Simulation summary

Within r2SCAN+rVV10 with HSE06 band edges, cubic TiN (100)/c-BN (110) (remark: this method failed a lab check: a barrier's change between two metals on one substrate) is found to have a Schottky barrier height for electrons of 1.73 eV and a Schottky barrier height for holes of 4.06 eV.

Within r2SCAN+rVV10 with HSE06 band edges, cubic TiN (100)/cubic SrTiO<sub>3</sub> (100), lattice match 2 (remark: this method failed a lab check: a barrier's change between two metals on one substrate) is found to have a Schottky barrier height for electrons of 0.125 eV and a Schottky barrier height for holes of 3.21 eV.

Within r2SCAN with HSE06 band edges, the Ge (110)/Na interface is found to have a Schottky barrier height for electrons of 0.686 eV and a Schottky barrier height for holes of -0.0334 eV.

Y3Si5 on InAs(001) was studied in r2SCAN with HSE06 band edges (remark: this method failed a lab check: a barrier's change between two contacts on one III–V crystal; this method failed a lab check: a barrier's change between two nitrides or other such compounds on Si or Ge), where its Schottky barrier height for electrons equals -0.564 eV and its Schottky barrier height for holes equals 0.813 eV.

Within r2SCAN with HSE06 band edges, the ZnS (001)/HfSi<sub>2</sub> interface (remark: this method failed a lab check: a barrier's change between two contacts on one III–V crystal; this method failed a lab check: a barrier's change between two nitrides or other such compounds on Si or Ge) is found to have a Schottky barrier height for electrons of 1.00 eV and a Schottky barrier height for holes of 2.36 eV.

hexagonal WC (10-10)/SnSe (100) (Pnma) was studied in r2SCAN+rVV10 with HSE06 band edges (remark: this method failed a lab check: a barrier's change between two metals on one substrate), where its Schottky barrier height for electrons equals 0.749 eV and its Schottky barrier height for holes equals 0.234 eV.

Within r2SCAN+rVV10 with HSE06 band edges, cubic FeCo (110)/rhombohedral Ba<sub>3</sub>As<sub>2</sub>O<sub>8</sub> (01-12) (remark: this method failed a lab check: a barrier's change between two metals on one substrate) is found to have a Schottky barrier height for electrons of 2.09 eV and a Schottky barrier height for holes of 4.18 eV.

P213 CoSi(111) on P42/nmc ZrO2(101), fit 2 was studied in r2SCAN+rVV10 with HSE06 band edges (remark: this method failed a lab check: a barrier's change between two metals on one substrate), where its Schottky barrier height for electrons equals 1.79 eV and its Schottky barrier height for holes equals 3.91 eV.